First-principles data

## LiNbS3 (R3c), +0.5% biaxial strain in the (0001) plane
DFT-PBE results
remark: doubtful: the result may have an error that comes from the set-up or the analysis
electron effective mass m*: 0.62 m_e

## scandium tantalate (I-4m2), uniaxial strain ε = -3% along [100]
AM05 results
electron effective mass m*: 0.47 m_e